Calculated properties

W-for-Ga substitution with extra H near the interface of a-SiO<sub>2</sub> capping a-InGaZnO<sub>4</sub> (model 2), 2.5 Å into the amorphous InGaZnO4 from interface 1 / DFT-r2SCAN (remark: one site in one model; includes a wider rearrangement of the stack; the passivant doesn't stay bonded at the defect; binding against interstitial H probably comes from the glass's unlike sites, not an attraction; an unsure charge correction; its depth differs with its charge; not checked against measurements) / E<sub>bind</sub> (> 0 if bound) relative to interstitial H 5.0 Å into amorphous InGaZnO<sub>4</sub>, E<sub>F</sub> at mid-gap (a-InGaZnO<sub>4</sub>): 0.68 eV